DFT results

Q: What does r²SCAN+rVV10 give for the TlAsF₆(213̄1) surface (space group R3̄, #148)?
A: The surface energy is 0.3 J/m².

Q: What does r2SCAN give for the Sc₈RuAg₂(2 0 1̄) surface (space group C2/m, #12)?
A: The surface energy is 1.2 J/m².

Q: What does r2SCAN give for the Sc₃CuGa₂(0001) surface (space group P3̄m1, #164)?
A: The surface energy is 1.4 J/m².

Task: estimate the r2SCAN result for the (100) surface of Na2Pt3Al9 (space group Cmcm).
Answer: surface energy 1.1 J/m²

Task: estimate the r2SCAN result for the HfNbInC(101̄1) surface (space group P3̄m1, #164).
Answer: surface energy 2.0 J/m²

Q: What does r²SCAN+rVV10 give for the SrCu₄As₂(101̄7) surface (space group R3̄m, #166)?
A: The surface energy is 1.0 J/m².

Q: What does r2SCAN give for the Pd₂Sb(1 1 2) surface (space group Cmc2₁, #36)?
A: The surface energy is 1.0 J/m².

Q: What does r2SCAN give for the (013) surface of TaCuAl (space group Amm2)?
A: The surface energy is 2.4 J/m².

Q: What does r2SCAN give for the NbSn(112̄2) surface (space group P6₃/mmc, #194)?
A: The surface energy is 0.4 J/m².

Task: estimate the r2SCAN result for the ThAuSi(202̄1) surface (space group P6̄m2, #187).
Answer: surface energy 1.5 J/m²

Q: What does r2SCAN give for the CsRb₂LuTe₃(2 2 1̄) surface (space group C2/m, #12)?
A: The surface energy is 0.2 J/m².

Q: What does r²SCAN+rVV10 give for the (10-11) surface of Zr3AlC2 MAX phase (space group P63/mmc)?
A: The surface energy is 2.3 J/m².